[HSE06] rutile tin dioxide (#136), substitutional Zn impurity at the Sn site next to a substitutional Sb impurity at the Sn site (ZnSn–SbSn), charge +1, spin 1, about C1 symmetry, nucleus: Sb with 6 O at 1.94 to 2.03 Å, part of the defect, 4.97 Å from the atom with the most spin (remark: the isotropic part lacks core polarization): ¹²¹Sb isotropic hyperfine parameter a = -3.16 MHz, axial hyperfine parameter b of ¹²¹Sb (A∥ = A_iso + 2b) = 0.19 MHz